Formula; Case; Method; Remark; Initial-state O 1s binding energy relative to the average for oxygen in the defect-free film [eV]; Initial-state O 1s core-level binding energy shift relative to the same atom in the defect-free structure [eV]
low-density amorphous InGaZnO4 (4.75 g/cm³); "O atom (bonded to 2 Ga and 1 Zn; 3.48 Å from the defect) at interstitial H (charge -1; as a hydroxyl; nearest metals Zn at 2.3 Å, In at 2.6 Å, In at 2.7 Å, In at 2.8 Å and Ga at 2.9 Å)"; r²SCAN; "not checked against measurements; a learned potential made the glass; metals trap two of the electrons, and in HSE06 such forms are almost never as stable as charge +1; includes a lasting rearrangement of the glass; without the cell's charged background, about 0.2 eV higher per unit of positive charge; with the core hole its sign may differ"; 0.28; 0.05